DFT results

With r²SCAN + SOC + Boltzmann transport with a constant mean free path, we obtain for Hg [No. 229] (geometry optimized at the r²SCAN level) (remark: the same calculation in r2SCAN missed its lab check; the lattice has imaginary phonons at 295 K in one or more functionals) an apparent carrier concentration from the magnitude of the mean Hall coefficient at 295 K of 0.853 ×10²² cm⁻³ and a Hall mobility at 295 K divided by the mean free path in nm of 3.25 cm2/V·s. Calculations on the lutetium palladium silicide LuPd2Si2 [No. 139] (geometry optimized at the r²SCAN level) with r²SCAN + SOC + Boltzmann transport with a constant mean free path (remark: the same calculation in r2SCAN missed its lab check) yield an apparent carrier concentration from the magnitude of the mean Hall coefficient at 295 K of 10.4 ×10²² cm⁻³ and a Hall mobility at 295 K divided by the mean free path in nm of 0.543 cm2/V·s. Calculations on rhombohedral Cu9S5 (geometry optimized at the r²SCAN level) with LAK + Boltzmann transport with a constant mean free path (remark: the same calculation in r2SCAN missed its lab check; so anisotropic that a polycrystal's value can lie far from the mean) yield an apparent carrier concentration from the magnitude of the mean Hall coefficient at 295 K of 0.497 ×10²² cm⁻³ and a Hall mobility at 295 K divided by the mean free path in nm of 4.10 cm2/V·s. Calculations on the niobium telluride NbTe4 [No. 124] (geometry optimized at the r²SCAN level) with r²SCAN + SOC + Boltzmann transport with a constant mean free path (remark: the same calculation in r2SCAN missed its lab check; without dispersion, so weakly bound layers or chains may lie too far apart; so anisotropic that a polycrystal's value can lie far from the mean) yield an apparent carrier concentration from the magnitude of the mean Hall coefficient at 295 K of 0.360 ×10²² cm⁻³ and a Hall mobility at 295 K divided by the mean free path in nm of 3.97 cm2/V·s.